Calculated properties

formula; symmetry; system; method; remark; result
Hf₄RhPd (100); #65; 9.2 Å film; PBEsol; -; surface energy σ 2.01 J m⁻²
NiV₂F₁₂; #2; neutral Ni-on-vanadium antisite defect, 45-atom cell; HSE06; -; "computed largest energy gap near the Fermi level 1.223 eV; computed energy separation between the highest filled and lowest empty states 0.327 eV; total spin moment ms of the cell 7 Bohr magnetons; largest on-site spin moment 2.323 Bohr magnetons"
TaW₃S₅Se₃; #6; neutral vacancy on the S sublattice (site 5 of 5), 24-atom cell, from the pure elements; SOGGA; doubtful: it includes the strain energy of another functional's geometry; formation energy 3.17 eV
FrLiMgTe₂; #119; neutral vacancy on the Mg sublattice, 25-atom cell, from the pure elements; LDA; doubtful: it includes the strain energy of another functional's geometry; formation energy 4.12 eV
Ti₂TaMn (110); #123; 16.8 Å film; rev-vdW-DF2; -; workfunction 4.63 eV
SnSb₃ (0001); #166; 11.0 Å film; r2SCAN+SOC; doubtful; N(E) within ~0.2 eV of EF 0.335 states/eV per atom
NiSe; P63/m; (0001) surface, 5.6 Å film; r²SCAN; -; surface energy σ 0.49 J m⁻²
Ir₂AuZn₄; #65; neutral vacancy on the Ir sublattice, 28-atom cell; r2SCAN+D3(BJ)-ATM+SOC; -; N(E) within ~0.4 eV of EF 0.299 states/eV per atom